At the r2SCAN level, Ag2CoNiAl4 (space group P4mm) shows a speed of sound (shear waves, polycrystal) of 2.969 km/s and a ΘD (elastic) of 411.2 K. According to PBEsol, Y2Mn3OsSi4 (space group P-4m2) has a speed of sound (shear waves, polycrystal) of 3.495 km/s and a ΘD (elastic) of 464.2 K. According to r2SCAN, tetragonal NiVSrAs2 (space group I-4m2) has a speed of sound (shear waves, polycrystal) of 2.343 km/s and a ΘD (elastic) of 288.3 K. According to GFN1-xTB (tight binding), cubic TiS2 (space group Pa-3) has a speed of sound (shear waves, polycrystal) of 4.150 km/s and a ΘD (elastic) of 537.0 K. In the lab, TiS2 (P-3m1) shows a Debye temperature of 234 K (calorimetric, from T^3 term, counting one atom per mole, low-temperature heat capacity). At the MACE-MPA-0 (machine-learned potential) level, tetragonal IrCaNaH6 (space group P42/mmc) shows a speed of sound (shear waves, polycrystal) of 2.561 km/s and a ΘD (elastic) of 385.0 K. At the PBEsol level, orthorhombic NbSi (space group Cmmm) shows a speed of sound (shear waves, polycrystal) of 3.470 km/s and a ΘD (elastic) of 464.1 K. At the PET-OMat-S (machine-learned potential) level, monoclinic NiCuSrP2 (space group C2) shows a speed of sound (shear waves, polycrystal) of 3.231 km/s and a ΘD (elastic) of 422.3 K. According to PBEsol, Co7Ni2 (space group P-31m) has a speed of sound (shear waves, polycrystal) of 3.563 km/s and a ΘD (elastic) of 542.0 K. According to HSE06, Sn3HfO8 (space group C222) (on the lattice of Sn3GeO8) has a speed of sound (shear waves, polycrystal) of 2.502 km/s and a ΘD (elastic) of 361.9 K. According to PBEsol, orthorhombic Al5InPAs5 (space group Pmm2) has a speed of sound (shear waves, polycrystal) of 3.120 km/s and a ΘD (elastic) of 362.1 K. At the PET-OMat-S (machine-learned potential) level, hexagonal Zn2CuPdSr4 (space group P-6) shows a speed of sound (shear waves, polycrystal) of 1.992 km/s and a ΘD (elastic) of 202.8 K. According to r2SCAN, orthorhombic CuNb3 (space group Cmmm) (using the V3Cu cell parameters) has a speed of sound (shear waves, polycrystal) of 3.424 km/s and a ΘD (elastic) of 491.1 K.